DFT results

Calculations on Al1 Nb2 V3 (space group R-3m) ((11-20)-plane biaxial strain: +2.4%, cell clamped out of plane) with r2SCAN meta-GGA yield a lowest optical-branch frequency at the BZ center (negative for an imaginary mode) of 128.3 cm^-1.
Calculations on NbWC (space group P4/nmm) with PET-MAD-S 1.6 (machine-learned potential) yield a compression modulus of 276 GPa.
With DFT (PBEsol), we obtain for Ag3 Eu1 Ga1 (space group I4mm) an enthalpy of formation of -0.2 eV/atom.
With MN15, we obtain for ordered ZrPtGe0.5Sn0.5 (space group R3m) (in the unit cell of Ti2Pt2GeSn) a computed lowest direct band-gap energy E_dir of 3.107 eV.